Simulation summary

1. substitutional Y on the Mo site next to Se vacancy in freestanding 2H-MoSe2 monolayer: HSE06 (remark: such sites, shapes and spins missed their lab check) distance from the Y atom to its nearest neighbour, Se (charge +1) 2.71 Å, Bader charge of the Y atom (charge +1) 1.76 e, distance from the Y atom to its nearest neighbour, Se (charge 0) 2.73 Å, Bader charge of the Y atom (charge 0) 1.75 e, distance from the Y atom to its nearest neighbour, Se (charge -1) 2.71 Å, Bader charge of the Y atom (charge -1) 1.73 e